Calculations on wurtzite GaN containing 8.33 at.% yttrium relative to total cations ((0001) film at -1% biaxial strain, one quasi-random Ga44Y4N48 cell, uniform polarization reversal through the layered hexagonal structure) with HSE06 on r2SCAN+rVV10 geometries (remark: not checked against measurements) yield a switching barrier of 548.2 meV per formula unit.

Calculations on the Si adatom on Si-terminated B20 RhSi(111) (ideal cut, lowest-energy termination) with r2SCAN (remark: this method missed its lab check on pure metals' adatoms; this ideal face wouldn't be stable in equilibrium) yield a migration barrier of 0.85 eV and an activation energy of diffusion, formation plus migration (stoichiometric crystal at 300 °C) of 1.78 eV.

Calculations on Al(N(CH3)2)(CH3) adsorbed on W(110) with optB88-vdW//rev-vdW-DF2 (remark: the same calculation in rev-vdW-DF2 missed its lab check) yield a formation energy (against Al(s), CH4(g), NH3(g) and H2(g)) of -0.25 eV.

Calculations on the band of the bend of NH bonded to C and two Cu (mixed with the skeletal bend at CH bonded to two C; skeletal bend at C bonded to two C and N; the 4th highest in wavenumber of 4 such; one mode per cell) at the reacting site after the step aniline → NHPh* + H* (aniline dissociates at a bond to H) on Cu(111) with no preadsorbed species (0.9 nm² cell) with PBEsol (remark: not checked against measurements; the product may have lower forms) yield an infrared intensity (per cell, field normal to the surface) of 0.4 km/mol.